InN:Se (P6_3mc, N_Se = 8.9×10²⁰ cm⁻³, substitutional on 2.78% of the N sublattice) (periodically repeated neutral dopants, lattice constants fixed at the undoped r2SCAN values) was studied in DFT-r2SCAN (remark: the same calculation in HSE06 missed its lab check), where its Δm*_opt/m*_opt due to SOC (rigid-band undoped host, same electron count) equals 0.0 %.
Si on Se's site in free-standing monolayer 1T-ZrSe2 was studied in DFT-HSE06 (remark: a further charge may be stable; a charge is only barely stable), where its ground-state charge for electron chemical potential at midgap equals 2 e, its highest accessible stable charge state q equals 2 e and its smallest stable q (signed) equals -2 e.
gaseous InMe(SiH3) (name: methyl(silyl)indium) was studied in binary-encounter-Bethe (BEB) theory on G0W0 levels//ωB97X-D3(BJ) (remark: not checked against measurements), where its electron impact energy at maximum σ_ion equals 62 eV.
Within DFT (LDA), zinc- and titanium-codoped wurtzite AlN, with 8.33% and 8.33% of cation sites occupied, respectively ((0001) film with εxx = εyy = -1% in the film plane, one Al40Zn4Ti4N48 SQS supercell, all dipoles reversed together via the layered hexagonal structure) (remark: not checked against measurements) is found to have a ferroelectric switching barrier of 400.3 meV per formula unit, an end-point energy difference of the switching path (final minus initial) at fixed dopant arrangement of 3.5 meV per formula unit and a half of the polarisation reversal 2P_s along the c-axis of 136.9 μC cm⁻².
The Sn-Li pair (Sn_Hf–Li_i) in monoclinic hafnium(IV) oxide (charge 0, spin 1/2, about C1 symmetry, nucleus: Li with 5 O at 1.84 to 2.22 Å, 1 Sn at 2.40 Å and 2 Hf at 2.66 to 2.82 Å, part of the defect, 2.4 Å from the atom with the most spin) was studied in DFT-HSE06 (remark: this charge is never the stable one), where its smallest-magnitude principal value of the ⁷Li hyperfine tensor equals 4.96 MHz, its intermediate-magnitude principal value of the ⁷Li hyperfine tensor equals 5.30 MHz and its ⁷Li principal hyperfine coupling constant of largest magnitude equals 10.7 MHz.
Zn-substituted polar orthorhombic ZrO2 with Zn on 3.12% of cation sites and 1.56% of the O sites vacant to compensate it ((001)-oriented film at 0% epitaxial strain, biaxial, one Zr31ZnO63 special quasirandom structure, uniform switching through the t-phase) was studied in DFT (LDA) (remark: the same calculation in r2SCAN+rVV10 missed its lab check; real films switch at far lower fields), where its homogeneous-switching coercive field from the path's steepest slope, forward equals 7.8 MV/cm and its intrinsic switching field from the maximum slope of the energy path, backward equals 6.5 MV/cm.
Within rev-vdW-DF2, the band of the O-H stretch of OH bonded to Ga (one mode per cell) at the reacting site before the step O-ZrCl3* + H2O → O-ZrCl2(OH)* + HCl (earlier: ZrCl4 binds at O-H and loses Cl as HCl) on amorphous InGaZnO4 with 6.9 OH per nm² (1.2 nm² cell) (remark: one small patch, and a learned potential made the glass; other bonds also changed, which the equation doesn't show) is found to have an average length of the bonds undergoing the stretching vibration of 0.974 angstrom.
Within harmonic transition-state theory on r2SCAN+rVV10//rev-vdW-DF2, the reaction CoCp(CO)2* → CoCp(CO)* + CO* on Co/Si-terminated CoSi(100) precovered with 5.1 I per nm² (1.56 nm² cell) (remark: the same calculation in rev-vdW-DF2 missed its lab check on clean surfaces' barriers; the energy of spin polarization is rev-vdW-DF2's; the slab's lower magnetic state isn't used; may be too fast, as any rise to the separated fragments isn't counted) is found to have a log10 of the forward rate constant in s⁻¹ at 200 °C of 6.6, a log10 of the forward rate constant in s⁻¹ at 300 °C of 7.6, a log10 of the forward rate constant in s⁻¹ at 400 °C of 8.4 and a base-10 logarithm of the reaction probability per incident gas molecule at 300 °C, if not blocked by the layer of -6.5.
Within transition-state theory on r2SCAN+rVV10, the reaction Nb-O + HF → Nb-F + H-O of one molecule with one Nb-O bond in amorphous phase of Nb2O5 (scission of a representative 1.83 Å bond, with 5 O around the attacked niobium and 2 Nb subtending 136° at the leaving oxygen) (remark: not checked against measurements; a learned potential made the glass; other bonds change too; the search is unsure in glasses with a metal; the attacked bond doesn't fully break; a higher saddle may lie on the way; no tunnelling or back reaction) is found to have a log10(k/s⁻¹) at 400 °C, with the molecule already next to the bond of 5.7, a log10 per-bond rate (s⁻¹, equilibrated with 1 bar of gas, 400 °C) of 3.1, a log10(k/s⁻¹) at 900 °C, with the molecule already next to the bond of 8.4 and a log10 per-bond rate (s⁻¹, equilibrated with 1 bar of gas, 900 °C) of 4.2.
Within DFT-HSE06, the Ge-N pair (Ge_Si–N_i) in diamond cubic elemental silicon (net spin moment: 0 μB for charge +1, 1 μB for charge 0) is found to have a mass-weighted displacement ΔQ between charge states +1 and 0 of 2.21 amu^½ Å and a maximum ionic displacement between the +1 and 0 charge states of 0.39 angstrom.
The etch step (*O)Si(OH)3 + H2O(g) + H2O(g) → *OH + H2O(g) + Si(OH)4(g) (H2O breaking the last Si-O back bond, with a second H2O as the proton's relay; once the site has reacted with 2 H2O) on NH2/OH/NH-terminated a-Si2N2O (1.7, 3.4 and 3.4 groups/nm², respectively) (scission of the 1.68 Å bond at the Si with starting Si-O bonds of 1.62, 1.63, 1.63 and 1.68 Å, in-plane cell area 1.18 nm²) was studied in RPBE//r2SCAN+rVV10 (remark: not checked against measurements; its edge-sharing tetrahedra may be unusually reactive; one patch of a glass that a learned potential made; one site of one small amorphous model; the surface is metastable, as it has a lower form), where its reaction energy from separated reactants to separated products equals -2.07 eV, its reaction energy ΔEr (free reactants to adsorbed products, desorption excluded) equals -1.97 eV and its total desorption energy of the two gaseous products equals -0.10 eV.
An O atom (bonded to 1 In, 1 Ga and 1 Zn; 2.66 Å from the defect) at an O vacancy with one H 4.3 Å away (charge -1; as H on metal; the missing O was bonded to 2 In and 2 Zn; the metals nearest to the vacant site are In at 1.7 Å, Zn at 1.9 Å, Zn at 2.0 Å, Zn at 2.6 Å and Zn at 3.3 Å) in amorphous In-Ga-Zn-O (In:Ga:Zn = 1:1:2) was studied in HSE06 on r2SCAN geometries (remark: such values missed their lab check; a learned potential made the glass; it may ionize in a larger cell; metals trap two of the electrons, and in HSE06 such forms are almost never as stable as charge +1; includes a lasting rearrangement of the glass), where its ¹⁷O quadrupole coupling C_Q (eQV_zz/h) equals 5.00 MHz.